Simulation summary

## R-type WS2 homobilayer with AbA BcB stacking, layers pressed together at 0.5 GPa, registry given from bottom to top, anions as capital letters
HSE06 on r2SCAN+rVV10 geometries results
remark: not checked against measurements
VB1–VB2 splitting at K: 62 meV
difference in mean electrostatic potential at the atomic sites (upper layer minus lower): -54.7 mV